DFT results

1. 4H-SiC (P63mc), vanadium (V, which isn't a vacancy) on Si's site next to interstitial H, 4H polytype, charge 0, spin 1, on the quasi-cubic site of Si, about Cs symmetry, nucleus: V with 1 H at 1.74 Å and 5 C at 1.97 to 2.54 Å, part of the defect and with the most spin: PBEsol on HSE06 geometries (remark: transition-metal guests' couplings missed their lab check; the orbital term is left out, and may be large) ⁵¹V isotropic HFCC -91.7 MHz, dipolar ⁵¹V hyperfine coupling T (A∥ = a_iso + 2T) 35.7 MHz